DFT results

Q: What does r2SCAN give for Cd₆GdLa in No. 187?
A: The calculated band gap is 0.00 eV.

Q: What does PBEsol give for TlRb₂P in No. 38?
A: The calculated band gap is 0.30 eV.